transition-state theory on rev-vdW-DF2//r²SCAN+rVV10 (no better than guessing on published processes) predicts that the initial uptake of tricarbonyl(trimethylenemethane)ruthenium after the inhibitor acetic acid (100 Pa; a full layer wherever it stays) on native molybdenum oxide, modeled as amorphous MoO3 with 4.1 OH groups per nm², compared with amorphous SiO2 with 4.1 OH groups per nm² (at 10 Pa precursor) (remark: this method missed its lab check on sticking probabilities; first steps on ideal surfaces, not a film's selectivity; one patch of a glass that a learned potential made; the limits are for a further step that takes 1 s or no time; the reference surface relaxed to a lower form; the slab has a lower form; this approach missed its lab check on selectivity; uptake on SiO2 may be too high; uptake on oxidised Mo is rough) has a lower limit of log10 of the uptake rate on oxidised Mo over that on SiO2 (150 °C) of 0.8 and a upper limit of log10 of the uptake rate on oxidised Mo over that on SiO2 (150 °C) of 2.1.